Simulation summary

Compound	Case	Functional	Remark	Result
amorphous In-Ga-O with In:Ga = 1:1	O atom (bonded to 4 Ga at 1.85 to 2.25 Å), melt-quench model no. 5, without defects	LAK on r²SCAN geometries	such values missed their lab check; a learned potential made the glass	C_Q (e²qQ/h) of ¹⁷O 3.59 MHz
amorphous In-Zn-O with In:Zn = 2:1	O atom (bonded to 3 In and 1 Zn; 3.00 Å from the defect) at interstitial H (charge +1; as a hydroxyl; nearest metals Zn at 2.4 Å, In at 2.6 Å, In at 2.8 Å, In at 2.8 Å and In at 3.4 Å)	HSE06 on r²SCAN geometries	such values missed their lab check; a learned potential made the glass; includes a lasting rearrangement of the glass	C_Q (e²qQ/h) of ¹⁷O -2.94 MHz
amorphous Ga-Zn-O with Ga:Zn = 2:1	O atom (bonded to 3 Ga; 3.29 Å from the defect) at an O vacancy (charge 0; the missing O was bonded to 2 Ga and 1 Zn; nearest metals Ga at 1.4 Å, Zn at 1.7 Å, Ga at 1.8 Å, Zn at 3.3 Å and Ga at 3.5 Å)	LAK on r²SCAN geometries	such values missed their lab check; a learned potential made the glass	C_Q (e²qQ/h) of ¹⁷O 4.74 MHz
amorphous Ga-Zn-O with Ga:Zn = 1:5	O atom (bonded to 1 Ga and 2 Zn; 3.34 Å from the defect) (the lower in coupling of 2 such) at interstitial H (charge +1; as a hydroxyl; nearest metals Zn at 2.4 Å, Ga at 2.5 Å, Zn at 2.6 Å, Zn at 2.6 Å and Zn at 2.8 Å)	r2SCAN	such values missed their lab check; a learned potential made the glass; includes a lasting rearrangement of the glass	C_Q (e²qQ/h) of ¹⁷O 4.77 MHz; asymmetry parameter η of the electric field gradient tensor 0.22
amorphous In-Ga-Zn oxide (In:Ga:Zn = 1:4:1)	O atom (bonded to 1 In, 2 Ga and 1 Zn; 3.94 Å from the defect) at interstitial H (charge -1; as a hydroxyl; nearest metals Ga at 2.3 Å, Ga at 2.5 Å, Ga at 2.5 Å, Ga at 2.6 Å and Ga at 2.7 Å)	HSE06 on r²SCAN geometries	such values missed their lab check; a learned potential made the glass; it may ionize in a larger cell; metals trap two of the electrons, and in HSE06 such forms are almost never as stable as charge +1	C_Q (e²qQ/h) of ¹⁷O -5.08 MHz
amorphous 1:3:2 indium-gallium-zinc oxide	O atom (bonded to 2 Ga and 2 Zn; 2.50 Å from the defect) at an O vacancy holding two H (charge 0; as two H on metals; the missing O was bonded to 1 Ga and 3 Zn; nearest metals Zn at 1.7 Å, Zn at 2.0 Å, Ga at 2.3 Å, Zn at 2.9 Å and Ga at 3.2 Å)	r2SCAN	such values missed their lab check; a learned potential made the glass	C_Q (e²qQ/h) of ¹⁷O 2.97 MHz; asymmetry parameter η of the electric field gradient tensor 0.71
amorphous In-Zn-O with In:Zn = 5:1	O atom (bonded to 2 In and 1 Zn; 1.56 Å from the defect) at interstitial H (charge -1; as a hydroxyl; nearest metals Zn at 2.5 Å, Zn at 2.6 Å, In at 2.7 Å, In at 2.7 Å and In at 2.8 Å)	LAK on r²SCAN geometries	such values missed their lab check; a learned potential made the glass; it may ionize in a larger cell; metals trap two of the electrons, and in HSE06 such forms are almost never as stable as charge +1	C_Q (e²qQ/h) of ¹⁷O 3.92 MHz
amorphous 3:1:1 indium-gallium-zinc oxide	O atom (bonded to 4 In; 2.86 Å from the defect) at interstitial H (charge +1; as a hydroxyl; nearest metals In at 2.3 Å, In at 2.6 Å, In at 2.7 Å, In at 2.9 Å and In at 3.3 Å)	HSE06 on r²SCAN geometries	such values missed their lab check; a learned potential made the glass; includes a lasting rearrangement of the glass; the sign means little, as η is near 1	C_Q (e²qQ/h) of ¹⁷O 2.26 MHz
amorphous 2:1:3 indium-gallium-zinc oxide	O atom (bonded to 2 In and 2 Zn; 2.95 Å from the defect) at an O vacancy holding two H (charge 0; as two H on metals; the missing O was bonded to 1 Ga and 3 Zn; nearest metals Zn at 1.9 Å, Zn at 2.0 Å, Zn at 2.5 Å, Ga at 3.2 Å and Zn at 3.3 Å)	HSE06 on r²SCAN geometries	such values missed their lab check; a learned potential made the glass	C_Q (e²qQ/h) of ¹⁷O 2.34 MHz
amorphous 5:1:3 indium-gallium-zinc oxide	O atom (bonded to 2 In and 2 Zn; 3.44 Å from the defect) at an O vacancy holding two H (charge 0; as two H on metals; the missing O was bonded to 2 In and 2 Zn; nearest metals In at 2.1 Å, Zn at 2.3 Å, In at 2.4 Å, Zn at 2.6 Å and Zn at 3.7 Å)	r2SCAN	such values missed their lab check; a learned potential made the glass	C_Q (e²qQ/h) of ¹⁷O -1.22 MHz; asymmetry parameter η of the electric field gradient tensor 0.07
amorphous In-Ga-O with In:Ga = 1:2	O atom (bonded to 1 In and 3 Ga; 3.00 Å from the defect) at interstitial H (charge +1; as a hydroxyl; nearest metals Ga at 2.4 Å, In at 2.8 Å, Ga at 2.8 Å, In at 3.0 Å and Ga at 3.1 Å)	r2SCAN	such values missed their lab check; a learned potential made the glass	C_Q (e²qQ/h) of ¹⁷O 3.11 MHz; asymmetry parameter η of the electric field gradient tensor 0.48
amorphous InGaZnO4 of low density (5.53 g/cm³)	O atom (bonded to 2 In and 1 Ga; 3.04 Å from the defect) at an O vacancy with one H 2.2 Å away (charge -1; as H on metal; the missing O was bonded to 2 In and 1 Ga; the metals nearest to the vacant site are In at 1.4 Å, In at 1.9 Å, Ga at 2.9 Å, Zn at 3.0 Å and Ga at 3.1 Å)	LAK on r²SCAN geometries	such values missed their lab check; a learned potential made the glass; it may ionize in a larger cell; metals trap two of the electrons, and in HSE06 such forms are almost never as stable as charge +1	C_Q (e²qQ/h) of ¹⁷O 5.27 MHz
amorphous In-Ga oxide (In:Ga = 1:5)	O atom (bonded to 1 In and 2 Ga; 3.91 Å from the defect) at interstitial H (charge +1; as a hydroxyl; nearest metals Ga at 2.5 Å, In at 2.6 Å, Ga at 2.6 Å, Ga at 2.7 Å and In at 2.8 Å)	LAK on r²SCAN geometries	such values missed their lab check; a learned potential made the glass	C_Q (e²qQ/h) of ¹⁷O 5.07 MHz
amorphous 1:2:1 indium-gallium-zinc oxide	O atom (bonded to 2 In and 2 Zn; 3.09 Å from the defect) at interstitial H (charge -1; as a hydroxyl; nearest metals Zn at 2.5 Å, Zn at 2.5 Å, Ga at 2.6 Å, Ga at 2.6 Å and Ga at 2.9 Å)	HSE06 on r²SCAN geometries	such values missed their lab check; a learned potential made the glass; metals trap two of the electrons, and in HSE06 such forms are almost never as stable as charge +1; includes a lasting rearrangement of the glass	C_Q (e²qQ/h) of ¹⁷O 3.70 MHz
amorphous 1:1:4 indium-gallium-zinc oxide	O atom (bonded to 1 In, 1 Ga and 2 Zn; 2.93 Å from the defect) at an O vacancy (charge +2; the missing O was bonded to 1 In, 1 Ga and 2 Zn; nearest metals Zn at 2.6 Å, In at 2.6 Å, Ga at 2.7 Å, Zn at 2.8 Å and Ga at 3.2 Å)	HSE06 on r²SCAN geometries	such values missed their lab check; a learned potential made the glass; the sign means little, as η is near 1	C_Q (e²qQ/h) of ¹⁷O 4.23 MHz
amorphous 5:1:6 indium-gallium-zinc oxide	O atom (bonded to 3 In; 2.98 Å from the defect) at an O vacancy with one H 2.0 Å away (charge -1; as H on metal; the missing O was bonded to 1 In, 1 Ga and 1 Zn; the metals nearest to the vacant site are Zn at 1.6 Å, Ga at 1.7 Å, In at 2.3 Å, Zn at 3.4 Å and In at 3.4 Å)	r2SCAN	such values missed their lab check; a learned potential made the glass; it may ionize in a larger cell; metals trap two of the electrons, and in HSE06 such forms are almost never as stable as charge +1; the sign means little, as η is near 1	C_Q (e²qQ/h) of ¹⁷O 3.39 MHz; asymmetry parameter η of the electric field gradient tensor 0.90